| Formula | Space group | Method | Result |
|---|---|---|---|
| Hf4Ti4C5 | C2/m | DFT (r2SCAN) | mass per unit volume 8.970 g cm⁻³; ⟨dNN⟩ 2.173 Å; lattice parameter a 10.99 Å; length of lattice vector b 6.305 Å; c-axis length 6.242 Å; conventional-cell β 124.3 ° |
| Ga2In2AsSb3 | Cm | DFT (PBEsol) | mass per unit volume 5.619 g cm⁻³; ⟨dNN⟩ 2.598 Å; lattice parameter a 14.55 Å; length of lattice vector b 4.387 Å; c-axis length 7.605 Å; conventional-cell β 99.86 ° |
| LaCo4Ni | Cmmm | DFT (PBEsol) | mass per unit volume 8.674 g cm⁻³; ⟨dNN⟩ 2.464 Å; lattice parameter a 4.787 Å; length of lattice vector b 8.854 Å; c-axis length 3.915 Å; average distance between Ni and its 6 nearest neighbours 2.526 Å |
| MgCdZn2Ge2O8 | Imm2 | DFT (PBEsol) | mass per unit volume 5.775 g cm⁻³; ⟨dNN⟩ 1.949 Å; lattice parameter a 5.934 Å; length of lattice vector b 5.997 Å; c-axis length 8.737 Å; average distance between Cd and its 4 nearest neighbours 2.109 Å |
| In2PN | P-4m2 | DFT (PBEsol) | mass per unit volume 5.694 g cm⁻³; ⟨dNN⟩ 2.294 Å; average distance between P and its 4 nearest neighbours 2.487 Å; average distance between N and its 4 nearest neighbours 2.230 Å |
| In3Ga3B2N8 | Cm | DFT (PBE) | mass per unit volume 5.873 g cm⁻³; ⟨dNN⟩ 1.816 Å; lattice parameter a 21.48 Å; length of lattice vector b 3.008 Å; c-axis length 6.106 Å; conventional-cell β 99.73 ° |
| Sc3B5P8 | Pm | DFT (PBEsol) | mass per unit volume 3.166 g cm⁻³; ⟨dNN⟩ 2.047 Å; lattice parameter a 5.399 Å; length of lattice vector b 3.218 Å; c-axis length 13.34 Å; conventional-cell β 98.82 ° |
| ordered Hf0.5Ti0.5N | P4/mmm | DFT-LDA | mass per unit volume 10.31 g cm⁻³; ⟨dNN⟩ 2.168 Å; average distance between Ti and its 6 nearest neighbours 2.172 Å; average distance between Hf and its 6 nearest neighbours 2.172 Å |
| TaNbAs2O10 | Pmc2_1 | DFT (PBE) | mass per unit volume 4.249 g cm⁻³; ⟨dNN⟩ 1.758 Å; lattice parameter a 5.568 Å; length of lattice vector b 6.947 Å; c-axis length 11.79 Å; average distance between Ta and its 6 nearest neighbours 1.980 Å |
| ScGa3O6 | R-3 | DFT (PBEsol) | mass per unit volume 5.432 g cm⁻³; ⟨dNN⟩ 1.935 Å; lattice parameter a 5.144 Å; c-axis length 14.01 Å; average distance between Ga and its 3 nearest neighbours 1.937 Å; average distance between Sc and its 3 nearest neighbours 2.098 Å |
| Ni5Pd3Ag2Cu2In4 | Cm | DFT (PBEsol) | mass per unit volume 10.25 g cm⁻³; ⟨dNN⟩ 2.624 Å; lattice parameter a 10.89 Å; length of lattice vector b 8.811 Å; c-axis length 5.509 Å; conventional-cell β 119.9 ° |
| In12P6As3BiSb2 | P1 | DFT (PBEsol) | mass per unit volume 5.440 g cm⁻³; ⟨dNN⟩ 2.596 Å; lattice parameter a 8.647 Å; length of lattice vector b 9.646 Å; c-axis length 9.663 Å; average distance between Sb and its 4 nearest neighbours 2.769 Å |